Calculated properties

r2SCAN predicts that the Mo-H pair (Mo on Ru's site and interstitial H) in Ru (space group P63/mmc) (96-site supercell) has a Mo–H separation in the most stable configuration found of 1.99 angstrom.
r2SCAN with half a core hole predicts that an O atom (neighbours Ga at 1.86 Å (which has 4 O), Ga at 1.86 Å (4 O), Ga at 1.90 Å (4 O)) in non-crystalline Ga-Zn oxide of metal composition Ga:Zn = 5:1 (undefected host, quenched structure no. 7, broadening width 1 eV, energies corrected to reproduce the experimental peak in ZnO) (remark: not checked against measurements; a learned potential made the glass) has an oxygen K-shell absorption cross-section σ at the spectrum's only peak of 1.64 Mb.
r2SCAN gives vacancy-mediated Pt diffusion in hexagonal NbN (space group P-6m2) (occupying the N lattice site, associated with a missing N atom) (remark: not checked against measurements) a vacancy–solute binding energy, positive for attraction of 0.76 eV.
HSE06 gives S on C's site next to a vacancy of Si in 4H-SiC (space group P63mc) (on the hexagonal site of C and the quasi-cubic site of Si, net spin 1 μB at charge -1 and 0 μB at charge -2) a trap level E_t − E_v (2−/−) of 2.23 eV and a trap depth E_c − E_t (2−/−) of 0.91 eV.
optB86b-vdW predicts that a bilayer of PtSSe (Se-Pt-S from the bottom) on HfS2 in AbC BaC stacking (stacking listed bottom to top, anions in uppercase, layers strained to a common in-plane lattice constant) (remark: not checked against measurements; sensitive to the choice of valence shells) has a ΔE vs. AbC AcB stacking of 17.05 meV per unit cell and a van der Waals gap (distance between facing atomic planes) of 3.107 angstrom.
G0W0@ωB97X-D3(BJ)//ωB97X-D3(BJ) gives gaseous ZrCl(OMe)2 (name: chlorodimethoxozirconium) (remark: not checked against measurements) a binding energy of occupied level 7, counted from the highest, with levels of like energy grouped of 11.4 eV, a binding energy of occupied level 8, counted from the highest, with levels of like energy grouped of 12.3 eV, a binding energy of occupied level 9, counted from the highest, with levels of like energy grouped of 15.4 eV, a binding energy of occupied level 10, counted from the highest, with levels of like energy grouped of 15.7 eV, a binding energy of occupied level 11, counted from the highest, with levels of like energy grouped of 15.7 eV and a binding energy of occupied level 12, counted from the highest, with levels of like energy grouped of 15.7 eV.
LAK on r2SCAN geometries predicts that an O atom (bonded to 1 In, 1 Ga and 2 Zn; 3.63 Å from the defect) at interstitial H (charge -1; as a hydroxyl; nearest metals Zn at 2.4 Å, Ga at 2.6 Å, Zn at 2.6 Å, Ga at 2.7 Å and Zn at 2.8 Å) in amorphous In-Ga-Zn-O (In:Ga:Zn = 1:1:4) (remark: such values missed their lab check; a learned potential made the glass; the structure isn't a minimum in HSE06; it may ionize in a larger cell; metals trap two of the electrons, and in HSE06 such forms are almost never as stable as charge +1; includes a lasting rearrangement of the glass) has a ¹⁷O quadrupolar coupling constant C_Q of 2.94 MHz.
RPBE//rev-vdW-DF2 gives the reaction CH3CCH* → CH3CC* + H* on Si/Ti-terminated Ti5Si3(0001) (remark: the program warned about an electronic state) an activation energy (E_a) relative to the adsorbed reactant state of 1.11 eV and a saddle-point energy with respect to the gaseous reactant of -2.08 eV.
rev-vdW-DF2 predicts that cyclo[CH(O)CHCH2CH2CHCH]* + O* → cyclo[CH(O)CHCHCH2CHCH]* + OH* on Rh(100) has a d(C–H) at the transition state for the bond being cleaved of 1.33 angstrom, a length of the forming H-O bond in the transition state of 1.21 angstrom, a ν‡ (magnitude of the imaginary frequency, fixed slab) of 1259 cm⁻¹, a net atomic Bader charges summed over the adsorbate in the transition state of -1.07 e and a change in forward activation energy on including zero-point energy of -0.18 eV.
transition-state theory on rev-vdW-DF2//r2SCAN+rVV10 predicts that the ligand transfer F* + Hhfac → hfac* + HF, which hands hfac to the added Ga atom (originally bonded to 6 F) on GaF3(01-12) + 1 GaF3 unit (2.01 nm² supercell) (remark: r2SCAN+rVV10 missed its lab check on barriers; a bond has opened before the start, over an unknown barrier; a lower path may exist; a surface atom is also pulled from its site; the barrier may be largely the molecule's release from another site) has a log10 of the rate constant (s⁻¹) from the adsorbed state at 150 °C of 7.5, a log10 of the rate constant (s⁻¹) from the adsorbed state at 250 °C of 8.7 and a log10 of the rate constant (s⁻¹) from the adsorbed state at 350 °C of 9.6.
HSE06 predicts that hydrogen interstitial near the interface of nitrided SiO2 on polar 4H-SiC surfaces (C-face 4H-SiC(000-1) with nitrided SiO2, in the amorphous SiO2 0.3 Å from interface 2, coordinated to 1 N at charge +1 and 1 C at charge -1) (remark: one site in one model) has an integrated spin density in charge state +1 of 0.00 Bohr magnetons, a shortest bond distance from the H atom, to a neighbouring N, charge state +1 of 1.025 angstrom and an IAO-based partial atomic charge on H at total charge +1 of 0.32 e.
r2SCAN with semicore states gives an O atom (bonded to 3 In and 1 Zn at 1.96 to 2.40 Å) in amorphous In-Ga-Zn-O (In:Ga:Zn = 2:1:3) (sample 6, generated by quenching, no defect introduced) (remark: such values missed their lab check; a learned potential made the glass; the sign means little, as η is near 1) a ¹⁷O quadrupolar coupling constant C_Q of 2.29 MHz.